Computed values

| Formula | System | Functional | Remark | C 1s binding energy (referenced to the vacuum level of the adsorbate-free surface, calibrated to one measured line) [eV] |
|---|---|---|---|---|
| am-SiO2 with a surface OH concentration of 4.1 per nm² | C atom (in a molecule with no bond to the surface; bonded to H and 2 C; one of 2 alike) of intact adsorbed pyrrole, coverage 0.69 per nm² | HSE06 ΔSCF on r2SCAN+rVV10 geometries | its lab check passed, but had no case like this; one small patch, and a learned potential made the glass; the surface is metastable, as it has a lower form | 290.07 |